First-principles data

TiO2:In,F (rutile, 2 In_Ti + 2 F_O in 8 f.u.), lowest arrangement found, stress-free, space group Amm2, the ideal rutile cell's axes a ≤ b by r2SCAN+rVV10 (remark: this method missed its lab check; undoped rutile TiO2 comes out much too soft) -> soft-mode frequency along a 124 cm-1, soft-mode frequency along b 124 cm-1, soft-mode frequency along c 117 cm-1, soft-mode share of the ionic permittivity along a 0.12, soft-mode share of the ionic permittivity along b 0.12, soft-mode share of the ionic permittivity along c 0.12
coherent rutile TiO2/GeO2 multilayer with periodic (001) stacking, 1 and 3 cation planes in turn, stress-free, space group Cmmm, the ideal rutile cell's axes a ≤ b by r2SCAN+rVV10 (remark: this method missed its lab check; undoped rutile TiO2 comes out much too soft) -> soft-mode frequency along a 134 cm-1, soft-mode frequency along b 134 cm-1, soft-mode frequency along c 421 cm-1, soft-mode share of the ionic permittivity along a 0.24, soft-mode share of the ionic permittivity along b 0.24, soft-mode share of the ionic permittivity along c 0.11